Computed values

amorphous In21Sn11.2Si2.2W1.8O63.8 by r²SCAN+rVV10 (remark: a learned potential made the glass) -> volumetric mass density 6.614 g/cc, E 112.554 GPa, avg. CN of cations 5.650, bond length (mean) 2.093 Å, formation energy -1.888 eV/atom
amorphous Ta27.3Al1.7O70.9 by r²SCAN+rVV10 (remark: a learned potential made the glass) -> density d 7.32 g/cc